Computed values

At the r²SCAN level, an O-vacancy defect with 2 added H near the interface of amorphous HfO₂ on amorphous SiO₂, model 2 (z = 1.0 Å into amorphous HfO₂, with z = 0 at interface 1) (remark: one site in one model; shallow levels aren't counted; the passivant doesn't stay bonded at the defect; a nearby site is lower; a lower state of another sort isn't counted) shows an equilibrium charge state for E_F = E_VBM of a-HfO₂ of 4 e and a most stable charge state when E_F lies at the CBM of a-HfO₂ of 0.00 e.